Compound & Symmetry & Case & Method & H adsorption energy at a metal or metalloid cation site [eV] & OH adsorption energy at a metal or metalloid cation site [eV] & Adsorption energy of H minus that of OH, both on a metal or metalloid ion [eV] \\
\hline
VO(010) slab & Pmmn & on: cation & r2SCAN+U & 0.04 & -1.13 & 1.17 \\